Simulation summary

Ni4GaGe3 (Im-3m); HSE; formation energy: -0.18 eV per atom
Ta4FeCo (I422); SevenNet-0 (machine-learned potential); shear modulus (Hill average): 44.52 GPa; Young's modulus (Hill average): 125.4 GPa; elastic constant C11: 275.7 GPa; elastic constant C12: 207.5 GPa; elastic constant C13: 194.7 GPa; elastic constant C33: 311.7 GPa
ZrTaAlC (P-6m2); GGA-PBEsol; bulk modulus: 168 GPa
Mg6SeTe5 (R3); r²SCAN; static dielectric constant: 7.3